PBE+U predicts that BaGdSi4N7 (P63mc) has a formation energy of -1.42 eV/atom.
MACE-MPA-0 (machine-learned potential) gives Ga2PAs (P-4m2, #115) (+2.25% shear strain between [110] and [001]) an energy relative to the unstrained cell of 1.776 meV/atom and a shear stress of 1.137 GPa.